Simulation summary

DFT-HSE06 run on an O vacancy near the interface of amorphous ZrO2 on amorphous Al2O3, 2.0 Å into the amorphous ZrO2 from interface 1, at a site bonded to 3 Zr (remark: one site in one model; this method missed its lab check) finished: isotropic part of the 91Zr hyperfine tensor at the atom with the largest spin, charge state +1 = -205.6 MHz